Computed values

When cubic Cs2TiCl6 [Fm-3m] is calculated with r²SCAN and r²SCAN+rVV10, the highest polar longitudinal optical phonon frequency is 376 cm^-1.
When trigonal Mg3Sb2 is calculated with r²SCAN and r²SCAN+rVV10, the highest polar longitudinal optical phonon frequency is 269 cm^-1.